P42/mnm ZnF2(110) on Pnma AlO2H(100) by r²SCAN+rVV10 => work of separation W_sep 1.08 J m⁻², minimum distance across the interface d_min 1.83 Å, interfacial dipole 1.06 eV
Cu (111)/C-terminated WC (0001) interface by r²SCAN+rVV10 => work of separation W_sep 4.48 J m⁻², W_adh (upper limit 2 × metal surface energy) 3.71 J m⁻², wetting angle 0 deg, metal–substrate distance 1.50 Å [observed: Cu on WC: work of adhesion = 2.5 J/m² (1373 K, liquid metal, nonreactive, contact angle)]
P42/mnm MoO2(101) on R3m ZrCl2(0001) by r²SCAN+rVV10 => minimum distance across the interface d_min 2.99 Å, interfacial dipole 0.34 eV
Nb (110)/Pd2Si (10−11) interface by r²SCAN+rVV10 => metal–substrate distance 1.85 Å
Ag2F (01-11)/CaMg2Sb2 (0001) junction by r²SCAN+rVV10 (remark: this method failed a lab check: work of separation) => work of separation W_sep 1.43 J m⁻²
Er3Si5/CdSe (0001) by r²SCAN with HSE06 band edges (remark: this method failed a lab check: a barrier's change between two contacts on one III–V crystal; this method failed a lab check: a barrier's change between two nitrides or other such compounds on Si or Ge; 4f levels left out) => electron barrier height 0.21 eV, hole barrier height 1.21 eV
Mg (0001)/TiO2-terminated SrTiO3 (001) interface by r²SCAN+rVV10 (remark: this method failed its lab check) => work of separation W_sep 1.13 J m⁻², W_adh (upper limit 2 × metal surface energy) 1.13 J m⁻², wetting angle 45 deg
a-Si0.7Sc0.3O1.85 gate dielectric on GaN by r2SCAN (remark: a learned potential made the glass) => density of the dielectric 2.528 g/cc, optical permittivity of the dielectric 2.528